First-principles data

β-GaSe [P63/mmc], substitutional Zn on the Ga site (Zn_Ga), sublattice concentration 1/16 / PBE+D3(BJ) (remark: doubtful) / substitution energy: 0.76 eV
C54 TiSi2, (001) face, t_film = 10.7 Å / PET-MAD-S 1.6 (machine-learned potential) / surface energy σ: 1.96 J m-2
K2Na3Cl5 [I4/mmm], (100) surface, 4.2 Å film / r2SCAN0+D4 / VBM depth below vacuum: 7.83 eV
InBi [F-43m], (110) surface, 9.7 Å film / PBE / surface energy σ: 0.25 J m-2